Compound & Space group & Case & Theory & Result \\
\hline
O12 Tl6 W1 & R$\bar{3}$ & using the Bi$_6$WO$_{12}$ cell parameters & HSE06 & calculated E$_{gap}$ 1.3 eV \\
C2 N2 Nb1 Ti3 & R3m & -3% strain applied along the [11$\bar{2}$0] axis & r2SCAN & mean transverse normal strain 0.716 % \\
BaSrAgSb & F-43m & - & PET-MAD-S 1.6 (machine-learned potential) & bulk modulus B$_0$ 33 GPa \\
Ge1 Nb3 O6 & P6$_3$22 & - & optPBE-vdW & electronic density of states near the Fermi level (within about 0.4 eV) 0.454 states/eV per atom \\